Calculated properties

formula  space group  system  method  E_vac − EF [eV]
Ti2VC2(20-1) surface  C2/m, no. 12  -  r2SCAN  3.91
ordered Zr0.5Ti1.5As(110) surface  I4mm, no. 107  -  r2SCAN  3.76
Hf2SnC MAX phase(10-12) surface  P6_3/mmc, no. 194  -  r2SCAN  3.67
LaPd(150) surface  Cmcm, no. 63  -  r2SCAN  2.66
Ag7CdCr8Hf8S32(110) surface  Fmm2, no. 42  -  r2SCAN  4.65
LaHo2Si4(100) surface  Immm, no. 71  -  r2SCAN  3.46
HfTi2N(100) surface  Cmmm, no. 65  -  r2SCAN  4.25
NdRh2P2(111) surface  P4/nmm, no. 129  -  r2SCAN  4.14
ScNiGe(201) surface  Pnma, no. 62  without spin polarization  r2SCAN  3.78
Pt3Sb2(010) surface  Ibam, no. 72  -  r2SCAN  4.62
TiTa5C6(10-1) surface  C2/m, no. 12  -  r2SCAN  3.53
LaPd2In  P63/mmc  (10-12) surface  r2SCAN  3.50
α′-Ag3In(110) surface  -  -  r2SCAN  4.22
Ti6PtBi(221) surface  Pm-3, no. 200  -  r2SCAN  3.49
Bi5Zr2O12  C2/m  (10-1) surface  r2SCAN+rVV10  5.07
Ta2VB4(015) surface  Immm, no. 71  -  PBEsol  4.79
LaPt5Ge2(112) surface  I4/mmm, no. 139  -  r2SCAN  4.06
Sr3MnN3(10-11) surface  P6_3/m, no. 176  -  r2SCAN  2.51
La3Cu4Ge4(011) surface  Immm, no. 71  -  r2SCAN  3.36
Rh5AgZn6(123) surface  Immm, no. 71  -  r2SCAN  4.73
TmNiGe3(101) surface  Cmmm, no. 65  without spin polarization  r2SCAN  4.11
Rh2Ge(112) surface  Pnma, no. 62  -  r2SCAN  4.65
Fe3Ir2(31-1) surface  C2/m, no. 12  -  r2SCAN  4.89
Pd2Te(001) surface  Pnma, no. 62  -  r2SCAN  4.70
Lu6N5  C2/m  (010) surface  r2SCAN  2.42
TiNbAs  Pnma  (112) surface  r2SCAN  3.94
Mn3Ga2Al2(31-1) surface  C2/m, no. 12  -  r2SCAN  4.44
Pd5B2(11-1) surface  C2/c, no. 15  -  RPBE  4.67
LaNi4Si  Cmmm  (130) surface, no spin  r2SCAN  3.91
Ca2Rh3Al5(011) surface  Ibam, no. 72  -  r2SCAN  3.83
HfPd4Au4(110) surface  I4/mmm, no. 139  -  RPBE  4.66
L12 Pd3Sn(110) surface  -  -  PBEsol  4.66